Computed values

At the r2SCAN level, Ba6Au2N [P21/c] shows a field gradient Vzz (N) of 0.72 ×10²¹ V/m², a field gradient's asymmetry (N) of 0.88, a quadrupole coupling size (N) of 0.355 MHz and a highest NQR line (N) of 0.344 MHz.
At the r2SCAN level, Au1 Nb2 Ti1 [P4/mmm, #123] shows a field gradient Vzz (Ti) of -0.72 ×10²¹ V/m², a field gradient's asymmetry (Ti) of 0.00, a quadrupole coupling size (Ti) of 4.27 MHz, a highest NQR line (Ti) of 0.916 MHz, a field gradient Vzz (Nb) of -2.98 ×10²¹ V/m² and a field gradient's asymmetry (Nb) of 0.38.
According to r2SCAN, Hf2Zn3Ga3 [Pmmm] has a mean Bader charge (Hf) of 1.32 e, a mean Bader charge (Zn) of -0.34 e and a mean Bader charge (Ga) of -0.54 e.
According to r2SCAN+rVV10, As2 Cu3 Fr3 [R-3m, #166] has an energy above hull of 17 meV/atom, a density of 6.77 g/cm³ and a formation energy with spin-orbit coupling of -0.320 eV/atom.
At the r2SCAN+rVV10 shifted to the HSE06 gap level, Hf1 Na1 Se4 V1 [Cm, #8] shows a theoretical onset above band gap of 0.00 eV, an onset of direct absorption at 10 per μm of 1.10 eV, a direct absorption at 589 nm of 4.7 per μm and an efficiency of an ideal solar cell 0.5 μm thick by direct absorption of 31.8 %.
At the r2SCAN level, Li3 Lu1 P2 [P-3m1, #164] shows a mean Bader charge (Li) of 0.85 e, a mean Bader charge (Lu) of 1.82 e and a mean Bader charge (P) of -2.19 e.
According to r2SCAN, B1 Ba1 Na1 O3 [C2/m, #12] has a quadrupole coupling size (B) of 2.58 MHz and a highest NQR line (B) of 1.29 MHz.
At the r2SCAN level, Ag1 Al2 Ta1 [P4/mmm, #123] shows a volume of 16.1 Å³/atom.
At the r2SCAN level, Ag1 Cl3 Na1 [R-3c, #167] shows a mean Bader basin volume (Na) of 11.1 Å³, a mean Bader basin volume (Ag) of 15.8 Å³ and a mean Bader basin volume (Cl) of 30.4 Å³.
At the r2SCAN level, Sr3Cu4Zn2 [C2/m] shows a states at the Fermi level of 0.56 per eV per atom.
At the r2SCAN level, Ca3 Ga6 Pt5 [Pmmn, #59] shows a formation energy of -0.91 eV/atom.
At the r2SCAN level, Ir2 Pt1 Rh3 [P4/mmm, #123] shows a mean interband ε2 from 800 to 2500 nm of 80.
At the r2SCAN level, Dy2Ru3Ge5 [Ibam] shows an absorption of a small sphere in water (400 to 700 nm) of 10 μm²/μm³ and an absorption of a small sphere in water (700 to 1350 nm) of 5.0 μm²/μm³.
According to r2SCAN, Au1 Si2 Sr2 [C2/m, #12] has a volume of 25.7 Å³/atom.
According to r2SCAN, Sc4RhIr2Ga [R-3m] has an electrons per atom (filled shells, Ga 4s) of 1.3, a band centre from the Fermi level (filled shells, Ga 4s) of -6.97 eV, an electrons per atom (filled shells, Ga 4p) of 2.6 and a band centre from the Fermi level (filled shells, Ga 4p) of -2.85 eV.
At the r2SCAN level, In3 Mo1 Pt12 [P4/mmm, #123] shows a site moments (Mo) of 0.66 μB.
At the r2SCAN level, In4 Mn1 Pb1 S8 [R3m, #160] shows a sizes of spin moments (with spin-orbit coupling, Mn) of 4.23 μB.
At the r2SCAN level, Ag1 Cu1 F4 [C2/c, #15] shows an elastic constant (C46) of -0.3 GPa.
According to r2SCAN, Cu4 Ge4 La3 [Immm, #71] has an elastic constant (C11) of 153 GPa, an elastic constant (C12) of 40.9 GPa, an elastic constant (C13) of 59.3 GPa, an elastic constant (C22) of 184 GPa, an elastic constant (C23) of 64.5 GPa and an elastic constant (C33) of 156 GPa.
According to r2SCAN, Ba2 O3 Zr1 [Immm, #71] has a bulk modulus of 83 GPa.
At the r2SCAN+U level, Cr1 Mn2 O24 P6 V3 [P1, #1] shows a nearest neighbours (P–O) of 1.50 Å, a nearest neighbours (V–O) of 1.84 Å, a nearest neighbours (Cr–O) of 1.93 Å and a nearest neighbours (Mn–O) of 2.19 Å.
At the r2SCAN+rVV10 level, Fe1 Te2 Y6 [P-62m, #189] shows a sizes of spin moments (with spin-orbit coupling, Fe) of 2.59 μB and a net spin moment (with spin-orbit coupling) of 2.03 μB per formula unit.
At the r2SCAN level, Pd2ZrAl [P4/mmm] shows a permittivity at 633 nm (ε1) of -7.7 and a permittivity at 633 nm (ε2) of 12.
At the r2SCAN level, Ba2 Ca1 Pd2 [Immm, #71] (remark: elastically unstable) shows an elastic constant (C44) of -1.4 GPa, an elastic constant (C55) of 18.4 GPa and an elastic constant (C66) of 14.7 GPa.
At the r2SCAN+U+rVV10 level, Ba1 Cl8 Ge2 Mn1 [P-1, #2] shows a hole mass within layers of 8.4 m_e, a hole density of states mass of 5.5 m_e, an effective density of valence states at 300 K of 3.2e+20 per cm³, a distance to the next valence band of its spin of 0.11 eV and a distance to the valence top of the other spin of 0.19 eV.
According to r2SCAN+U shifted to the HSE06 gap, Cd2 Cs3 F9 Mn1 [P-3m1, #164] has an onset of direct absorption at 1 per μm of 4.90 eV, a theoretical onset above band gap of 0.93 eV, an onset of direct absorption at 10 per μm of 7.20 eV, a direct absorption at 589 nm of 0.00 per μm and an efficiency of an ideal solar cell 0.5 μm thick by direct absorption of 0.0 %.
At the HSE06 level, Ag2 Br8 Ru1 Tl1 [P2/m, #10] shows a theoretical band gap of 0.98 eV.
At the r2SCAN level, Ge1 La1 Zn1 [I4_1md, #109] shows an electrons per atom (filled shells, La 5d) of 2.3, a band centre from the Fermi level (filled shells, La 5d) of -1.91 eV, an electrons per atom (filled shells, La 4f) of 0.1, a band centre from the Fermi level (filled shells, La 4f) of -1.57 eV, an electrons per atom (filled shells, Zn 3d) of 9.9 and a band centre from the Fermi level (filled shells, Zn 3d) of -7.44 eV.
According to r2SCAN, Mn2Si [Pnma] (remark: metallic, and in good metals electrons carry most of the heat) has a bulk over shear modulus of 1.95, a longitudinal sound speed of 6.26 km/s, a transverse sound speed of 3.46 km/s, a mean sound speed of 3.85 km/s, a Debye temperature of 496 K and a minimum lattice thermal conductivity of 1.4 W/(m K).
According to r2SCAN, B6 Be4 O12 Se1 [I-43m, #217] has a volume of 8.1 Å³/atom.
At the r2SCAN level, Pd8AuGa2 [C2/m] shows an interband ε2 (0.5 eV) of 66, an interband ε2 (0.75 eV) of 54, an interband ε2 (1 eV) of 45, an interband ε2 (1.25 eV) of 32, an interband ε2 (1.5 eV) of 26 and an interband ε2 (2 eV) of 17.
According to HSE06, Cr1 K1 O8 W2 [P-3m1, #164] has a theoretical band gap of 4.67 eV.